Y3PtAl3Si2 (No. 189)
functional: HSE06
remark: without LO-TO splitting
maximum zone-center phonon frequency (no LO-TO splitting): 342 cm-1

KNaLi2Be4P4 (C2/m)
functional: HSE06
mean atomic volume: 16.3 Å^3/atom